DFT results

Task: estimate the PBEsol result for Y2Hf2Ni3 (R-3m).
Answer: formation energy per atom -0.32 eV per atom

Q: What does PBEsol give for YPtSn (F-43m)?
A: The formation energy per atom is -1.05 eV per atom.

Q: What does PBEsol give for Ca2HfZr3Ir4 (C222)?
A: The formation energy per atom is -0.65 eV per atom.

Task: estimate the r2SCAN+SOC result for YHfZr6Cu4 (I4mm).
Answer: formation energy per atom -0.10 eV per atom

Task: estimate the MACE-MPA-0 (machine-learned potential) result for Mg5S2SeTe2 (C2/m).
Answer: formation energy per atom -1.10 eV per atom

Task: estimate the PET-OMat-S (machine-learned potential) result for Ti3MnFe2 (P4/mmm).
Answer: formation energy per atom -0.39 eV per atom

Q: What does r2SCAN give for CoPd4Al5 (P4/mmm) (remark: doubtful: it includes the strain energy of another functional's geometry)?
A: The formation energy per atom is -0.81 eV per atom.

Q: What does r2SCAN give for Ga7Bi3As2Sb2 (R3m)?
A: The formation energy per atom is -0.16 eV per atom.

Task: estimate the r2SCAN result for SnGe2S4Te2 (Cm) (remark: doubtful: it includes the strain energy of another functional's geometry).
Answer: formation energy per atom -0.17 eV per atom

Q: What does HSE06 give for Cd2Ta3O8 (C2/m) (remark: doubtful: it includes the strain energy of another functional's geometry)?
A: The formation energy per atom is -2.16 eV per atom.

Task: estimate the r2SCAN result for SnZnSSe (P63mc).
Answer: formation energy per atom -0.51 eV per atom

Q: What does PET-MAD-S 1.6 (machine-learned potential) give for Pd6AuLi (P4/mmm)?
A: The formation energy per atom is -0.15 eV per atom.